Computed values

| crystal | symmetry | theory | remark | mixing energy relative to Ba2TiSnO6 and Sr2TiSnO6 in the P4/mmm structure [meV/atom] |
|---|---|---|---|---|
| orthorhombic BaSrTiSnO6 | Pmmm | PBE | doubtful: the cell and its end members may not have kept one structure | 3.010 |